| Compound | Space group | System | Method | Remark | Result | experiment |
|---|---|---|---|---|---|---|
| tetragonal La2GeMoO8 | I-4, No. 82 | - | DFT-PBEsol | without LO-TO splitting | top zone-centre optical mode 879 cm⁻¹ | - |
| rhombohedral Ni3AgAu2In6 | R-3, No. 148 | - | DFT-PBEsol | - | DOS within ~0.4 eV of E_F 0.459 states/eV per atom | - |
| tetragonal Mg2YSi2 | P4/mmm, No. 123 | +1.6% biaxial strain in the (001) plane, other dimensions held | DFT-r2SCAN | - | DOS within ~0.2 eV of E_F 0.309 states/eV per atom; total energy per atom referenced to zero strain 5.650 meV atom⁻¹; mean biaxial stress (tension positive) 2.674 GPa | - |
| hexagonal YO | P63/mmc, No. 194 | - | DFT-r2SCAN | - | basal-plane ρ_e-ph at 300 K 68.28 μΩ·cm; c-axis electron-phonon resistivity at 300 K 17.60 μΩ·cm; electron-phonon coupling constant λ 0.545; electron mean free path λ (300 K) 4.570 nm | - |
| Au | Fm-3m | +1.5% biaxial strain in the (111) plane | N12 | - | DOS within ~0.2 eV of E_F 0.279 states/eV per atom; mean Fermi speed 13.72 10⁵ m/s; orientationally averaged unscreened plasma frequency 8.936 eV; ω_p (basal plane) 8.907 eV; bare c-axis plasma frequency ω_p,c 8.993 eV; ⟨ρλ⟩ (orientational average) 8.557 10⁻¹⁶ Ω m² | unstrained Au (Fm-3m): plasma energy = 8.9 eV (Drude fit with constant interband permittivity), plasma energy = 9.01 eV (unscreened Drude value), plasma energy = 9.03 eV |
| rhombohedral CuGaTe2 | R-3m, No. 166 | - | DFT-r2SCAN | - | basal-plane ρλ 10.60 10⁻¹⁶ Ω m²; c-axis resistivity scaling figure of merit (ρ_0λ) 10.64 10⁻¹⁶ Ω m² | - |
| hexagonal LiSr2CuAs2 | P-6m2, No. 187 | - | vdW-DF-C09 | - | electron band mass 0.07 m_0 | - |
| Co2Cu2Al | I4/mmm | - | DFT-r2SCAN | doubtful: it relaxed to a cell whose proportions differ from the given one's by over 8% | ΔH_f -0.06 eV atom⁻¹ | - |
| monoclinic ordered PbMgSe0.5S0.5Te | Pm, No. 6 | - | N12 | - | calculated E_g 0.80 eV | - |
| rhombohedral Ga5N4 | R-3m, No. 166 | - | r²SCAN+D3(BJ) | - | ΔH_f -0.13 eV atom⁻¹ | - |
| NiZnAs | F-43m | - | DFT-r2SCAN | - | electron-phonon coupling constant λ 0.753; electron mean free path λ (300 K) 5.345 nm | - |
| orthorhombic Ti2MoSn | Cmcm, No. 63 | - | r²SCAN+SOC | - | V/N 17.1 Å3/atom | - |